First-principles data

[HSE06-D3(BJ)//r2SCAN+rVV10] F-terminated α-Al2O3(0001) (15.3 F/nm²), reaction Al* + F* + HBr(g) → AlBr* + HF(g) at a top Al atom (originally bonded to 3 O and 3 F), 1.37 nm² cell (remark: not checked against measurements): energy of reaction for ligand uptake = 1.17 eV